Calculated properties

With DFT (PBEsol), we obtain for ordered LiCl0.75Br0.25 in P4/mmm, #123 an E_f of -1.55 eV/atom.